First-principles data

## thermal ALD of PtSi on Si-terminated PtSi(011) (axes b < a < c) from Pt(CH3)2(cod), then SiH2I2, doses: 10 Pa for 2 s then 100 Pa for 10 s, with 5 s purges, cod: 1,5-cyclooctadiene
a mean-field microkinetic model on r2SCAN+rVV10//rev-vdW-DF2 (worse than guessing on published processes) results
remark: this model missed its lab check; growth from the precursor alone may be false; the model has no sink for the precursor's carbon, so any that stays limits growth; some by-products' volatility is assumed; saturation is unsure, as dense layers rebuild the surface; no growth of PtSi, with solid C favoured; that may be false, as this functional puts deposition too far uphill; not yet steady
net Pt growth per cycle (200 °C): 0.0083 atoms/nm²
net Si growth per cycle (200 °C): 0.0082 atoms/nm²